DFT results

Q: What does LDA give for trigonal Ir2Ba4O9 (space group P-3m1, No. 164)?
A: The density of states within about 0.4 eV of the Fermi level is 0.560 states/eV per atom, the spin polarisation near the Fermi level is -6.27 % and the largest spin moment on one atom is 0.859 μB.

Task: estimate the SG4 result for the tetragonal CuSrGe(110) surface (space group I41md, No. 109) (12.1 Å film).
Answer: calculated band gap 0.00 eV

Q: What does PBEsol give for the monoclinic AlCu2Pt(010) surface (space group C2/m, No. 12) (6.9 Å film)?
A: The work function is 4.50 eV.

Task: estimate the PBEsol result for Hg substituting for Ag in Sr4PtAg (space group P4/mmm) (1 in 4).
Answer: density of states within about 0.4 eV of the Fermi level 0.698 states/eV per atom